Calculated properties

O(N) in beta-Si3N4 (site: N 2c (3-fold axis), charge state: -1, 1E20 defects/cc, w/o free-carrier scattering) was studied in PBEsol (partly with r2SCAN force constants) + T-matrix and Boltzmann transport (remark: the same calculation in r2SCAN missed its lab check on dopants that give free carriers; the defect's scattering is probably a little low; this method makes the pure crystal's conductivity far too high), where its lattice thermal conductivity perpendicular to the c axis at 300 K equals 69.2 W m-1 K-1 and its lattice contribution to the thermal conductivity in the c direction at 300 K equals 138 W m-1 K-1.

Within r2SCAN + T-matrix and Boltzmann transport, Sn on In's site in zinc-blende InAs in F-43m (charge +1, no free-carrier scattering) (remark: this method missed its lab check on dopants that give free carriers; the defect's scattering is probably a little low; the host's gap nearly or wholly closes in this functional) is found to have a κ_ph (T = 300 K, n_def = 1 × 10¹⁷ cm⁻³) of 24.2 W m-1 K-1, a lattice thermal conductivity at 300 K for a defect concentration of 1 × 10¹⁸ cm⁻³ of 24.2 W m-1 K-1, a κ_L at 300 K with 1 × 10¹⁹ defects/cm³ of 23.9 W m-1 K-1, a κ_ph (T = 300 K, N_def = 1 × 10²⁰ cm⁻³) of 22.1 W m-1 K-1 and a lattice thermal conductivity at 300 K for a defect concentration of 1 × 10²¹ cm⁻³ of 15.9 W m-1 K-1.

As on C's site in C in Fd-3m (charge +1, no free-carrier scattering) was studied in PBEsol (partly with r2SCAN force constants) + T-matrix and Boltzmann transport (remark: the same calculation in r2SCAN missed its lab check on dopants that give free carriers; from a small supercell, whose images affect the defect strongly), where its κ_ph (T = 300 K, n_def = 1 × 10¹⁷ cm⁻³) equals 2290 W m-1 K-1, its lattice thermal conductivity at 300 K for a defect concentration of 1 × 10¹⁸ cm⁻³ equals 2140 W m-1 K-1, its κ_L at 300 K with 1 × 10¹⁹ defects/cm³ equals 1520 W m-1 K-1 and its κ_ph (T = 300 K, N_def = 1 × 10²⁰ cm⁻³) equals 592 W m-1 K-1.

wurtzite ZnO in P63mc (averaged over directions) was studied in r2SCAN + Boltzmann transport (3- and 4-phonon scattering) (remark: not checked against measurements), where its isotopically pure lattice thermal conductivity at 300 K equals 53.2 W m-1 K-1.

Within PBEsol (partly with r2SCAN force constants) + T-matrix and Boltzmann transport, Pt on Si's site in 4H-SiC in P63mc (4H polytype, hexagonal (h) Si site, charge -1, 3 unpaired electrons, no free-carrier scattering, averaged over directions) (remark: the same calculation in r2SCAN missed its lab check on dopants that give free carriers; the defect's scattering is probably a little low; leaves out scattering by the defect's spin or reorientation; rough, as it's largely extrapolated to long waves; from a small supercell, whose images affect the defect strongly) is found to have a lattice thermal conductivity at 300 K for a defect concentration of 1 × 10²¹ cm⁻³ of 33.5 W m-1 K-1.

Mn on Si's site in diamond cubic Si in Fd-3m (neutral, 3 unpaired electrons, 1e20 defects/cm³) was studied in r2SCAN + T-matrix and Boltzmann transport (remark: this method missed its lab check; leaves out scattering by the defect's spin or reorientation; rough, as its electronic state depends on the k-points; sensitive to a small gap between the defect's levels), where its lattice contribution to thermal conductivity at 300 K including boundary scattering with L_b = 20 nm equals 12.0 W m-1 K-1, its lattice contribution to thermal conductivity at 300 K including boundary scattering with L_b = 100 nm equals 20.5 W m-1 K-1 and its lattice contribution to thermal conductivity at 300 K including boundary scattering with L_b = 1000 nm equals 26.7 W m-1 K-1.

Cl(As) in GaAs (charge state 0, optimized geometry with off-center Cl, 1E20 defects/cc) was studied in HSE06 (partly with r2SCAN force constants) + T-matrix and Boltzmann transport (remark: the same calculation in r2SCAN missed its lab check; rough, as an atom is too loosely held to be harmonic), where its lattice contribution to thermal conductivity at 300 K including boundary scattering with L_b = 20 nm equals 4.69 W m-1 K-1, its lattice contribution to thermal conductivity at 300 K including boundary scattering with L_b = 100 nm equals 7.36 W m-1 K-1 and its lattice contribution to thermal conductivity at 300 K including boundary scattering with L_b = 1000 nm equals 9.52 W m-1 K-1.

Within r2SCAN + T-matrix and Boltzmann transport, C(Sb) in AlSb (q = -1, no scattering by free electrons or holes) (remark: this method missed its lab check on dopants that give free carriers; the defect's scattering is probably a little low) is found to have a κ_ph (T = 300 K, n_def = 1 × 10¹⁷ cm⁻³) of 62.5 W m-1 K-1, a lattice thermal conductivity at 300 K for a defect concentration of 1 × 10¹⁸ cm⁻³ of 60.1 W m-1 K-1, a κ_L at 300 K with 1 × 10¹⁹ defects/cm³ of 47.3 W m-1 K-1, a κ_ph (T = 300 K, N_def = 1 × 10²⁰ cm⁻³) of 24.5 W m-1 K-1 and a lattice thermal conductivity at 300 K for a defect concentration of 1 × 10²¹ cm⁻³ of 9.23 W m-1 K-1.

Within PBEsol (partly with r2SCAN force constants) + T-matrix and Boltzmann transport, interstitial Al in BN in F-43m (charge +3, no free-carrier scattering) (remark: the same calculation in r2SCAN missed its lab check on dopants that give free carriers; the defect's scattering is probably a little low) is found to have a κ_ph (T = 300 K, n_def = 1 × 10¹⁷ cm⁻³) of 864 W m-1 K-1, a lattice thermal conductivity at 300 K for a defect concentration of 1 × 10¹⁸ cm⁻³ of 829 W m-1 K-1, a κ_L at 300 K with 1 × 10¹⁹ defects/cm³ of 631 W m-1 K-1, a κ_ph (T = 300 K, N_def = 1 × 10²⁰ cm⁻³) of 293 W m-1 K-1 and a lattice thermal conductivity at 300 K for a defect concentration of 1 × 10²¹ cm⁻³ of 105 W m-1 K-1.

P(Ga) in α-Ga2O3 (charge state +2, free-carrier scattering neglected, defect concentration 1 × 10²⁰ cm⁻³, directionally averaged) was studied in PBEsol (partly with r2SCAN force constants) + T-matrix and Boltzmann transport (remark: the same calculation in r2SCAN missed its lab check on dopants that give free carriers; the defect's scattering is probably a little low), where its lattice thermal conductivity κ_L at 300 K including only the force-constant perturbation of the defect equals 14.1 W m-1 K-1.

Within PBEsol (partly with r2SCAN force constants) + T-matrix and Boltzmann transport, Ba on Al's site in α-Al2O3 in R-3c (charge -1, Ba relaxed off the site, no free-carrier scattering, 1e20 defects/cm³, averaged over directions) (remark: the same calculation in r2SCAN missed its lab check on dopants that give free carriers; the defect's scattering is probably a little low) is found to have a lattice contribution to thermal conductivity at 300 K including boundary scattering with L_b = 20 nm of 9.67 W m-1 K-1, a lattice contribution to thermal conductivity at 300 K including boundary scattering with L_b = 100 nm of 14.3 W m-1 K-1 and a lattice contribution to thermal conductivity at 300 K including boundary scattering with L_b = 1000 nm of 20.1 W m-1 K-1.

Within PBEsol (partly with r2SCAN force constants) + T-matrix and Boltzmann transport, Ni(Ga) in GaN (charge state 0, 3 unpaired spins, defect concentration 1e20 cm⁻³, isotropic average) (remark: the same calculation in r2SCAN missed its lab check; leaves out scattering by the defect's spin or reorientation) is found to have a lattice contribution to thermal conductivity at 300 K including boundary scattering with L_b = 20 nm of 19.3 W m-1 K-1, a lattice contribution to thermal conductivity at 300 K including boundary scattering with L_b = 100 nm of 51.6 W m-1 K-1 and a lattice contribution to thermal conductivity at 300 K including boundary scattering with L_b = 1000 nm of 117 W m-1 K-1.